First-principles data

## RuYGe (Pnma)
DFT (r2SCAN) results
unscreened Drude ħω_p: 2.93 eV
lowest principal unscreened plasma frequency: 2.05 eV
lowest plasmon excitation energy: 16.80 eV
solar absorptance of an opaque sample: 49 %
visible light transmittance of a 10 nm film: 28 %
bandwidth of hyperbolic dispersion: 0.00 eV

## ZnNbTa₂ (P4/mmm)
DFT (r2SCAN) results
unscreened Drude ħω_p: 5.07 eV
lowest principal unscreened plasma frequency: 4.76 eV
lowest plasmon excitation energy: 20.00 eV
localized surface plasmon resonance quality factor −ε1/ε2 at 633 nm: 0.09
solar absorptance of an opaque sample: 39 %
visible light transmittance of a 10 nm film: 18 %

## Ga₄ZnPd₃Sr₂ (P4̄m2)
DFT (r2SCAN) results
unscreened Drude ħω_p: 5.00 eV
lowest principal unscreened plasma frequency: 3.72 eV
lowest plasmon excitation energy: 11.86 eV
localized surface plasmon resonance quality factor −ε1/ε2 at 633 nm: 0.85
solar absorptance of an opaque sample: 28 %
visible light transmittance of a 10 nm film: 33 %

## Ca2Au3 (P4/mbm)
DFT (r2SCAN) results
unscreened Drude ħω_p: 4.69 eV
lowest principal unscreened plasma frequency: 4.45 eV
lowest plasmon excitation energy: 10.50 eV
localized surface plasmon resonance quality factor −ε1/ε2 at 633 nm: 0.91
solar absorptance of an opaque sample: 36 %
visible light transmittance of a 10 nm film: 37 %